First-principles data

Calculations on HfTi2WN4 (P3m1) (at 4.5 GPa) with PET-OMAD-S (machine-learned potential) yield an atomic volume of 10 Å³ per atom.